Computed values

Formula & Space group & Method & Lutetium 5d density of states at the Fermi energy per eV per lutetium atom & Lutetium 4f density of states at the Fermi energy per eV per lutetium atom & Boron 2p density of states at the Fermi energy per eV per boron atom \\
\hline
tetragonal LuB$_4$ & P4/mbm & r²SCAN & 0.20 & 0.003 & 0.051 \\